Task: estimate the r2SCAN result for Ca2PtZn5 [Cmcm].
Answer: nearest-neighbour Zn–Zn distance 2.48 Å, minimum platinum–zinc bond distance d_min 2.53 Å, minimum calcium–platinum bond distance d_min 3.02 Å and minimum calcium–zinc bond distance d_min 3.04 Å

Q: What does r2SCAN+rVV10 give for C18H24I2 [P-1, No. 2]?
A: The minimum carbon–hydrogen bond distance d_min is 1.09 Å, the nearest-neighbour C–C distance is 1.52 Å and the minimum carbon–iodine bond distance d_min is 2.26 Å.

Q: What does r2SCAN+rVV10 give for C6H8N10O10 [P-1]?
A: The minimum hydrogen–nitrogen bond distance d_min is 1.02 Å, the minimum oxygen–nitrogen bond distance d_min is 1.23 Å, the minimum carbon–nitrogen bond distance d_min is 1.30 Å and the minimum carbon–oxygen bond distance d_min is 1.35 Å.

Q: What does r2SCAN+U+rVV10 give for NaScCrCl6 [C2/c]?
A: The minimum chromium–chlorine bond distance d_min is 2.41 Å, the minimum scandium–chlorine bond distance d_min is 2.43 Å and the minimum sodium–chlorine bond distance d_min is 2.72 Å.

Q: What does r2SCAN+U+rVV10 give for NiRb2Br2Cl2 [Cmmm, No. 65]?
A: The minimum nickel–chlorine bond distance d_min is 2.31 Å, the minimum nickel–bromine bond distance d_min is 2.45 Å and the minimum rubidium–chlorine bond distance d_min is 3.31 Å.

Task: estimate the r2SCAN+U result for IrMnAc2O8 [P-1, No. 2].
Answer: minimum iridium–oxygen bond distance d_min 1.85 Å, minimum manganese–oxygen bond distance d_min 1.91 Å and minimum actinium–oxygen bond distance d_min 2.46 Å

Task: estimate the r2SCAN+rVV10 result for TlRbS [P3m1, No. 156].
Answer: minimum thallium–sulfur bond distance d_min 2.85 Å and minimum rubidium–sulfur bond distance d_min 3.18 Å

Q: What does r2SCAN give for Ga8Ag [I4/mmm, No. 139]?
A: The minimum silver–gallium bond distance d_min is 2.90 Å and the nearest-neighbour Ga–Ga distance is 2.90 Å.

Q: What does r2SCAN+rVV10 give for HgTlCsBr4 [P21/m, No. 11]?
A: The minimum mercury–bromine bond distance d_min is 2.57 Å, the minimum thallium–bromine bond distance d_min is 3.25 Å and the minimum cesium–bromine bond distance d_min is 3.53 Å.

Q: What does r2SCAN give for Pa2MoSi2 [P4/mbm]?
A: The nearest-neighbour Si–Si distance is 2.42 Å, the minimum molybdenum–silicon bond distance d_min is 2.66 Å and the minimum protactinium–silicon bond distance d_min is 2.85 Å.

Task: estimate the r2SCAN result for Cu4Ni2Y [I4/mmm, No. 139].
Answer: nearest-neighbour Ni–Ni distance 2.40 Å, nearest-neighbour Cu–Cu distance 2.41 Å and minimum yttrium–copper bond distance d_min 2.69 Å

Q: What does r2SCAN+U give for CuZnAs2O7 [P21/c]?
A: The minimum arsenic–oxygen bond distance d_min is 1.65 Å, the minimum copper–oxygen bond distance d_min is 1.93 Å and the minimum zinc–oxygen bond distance d_min is 2.01 Å.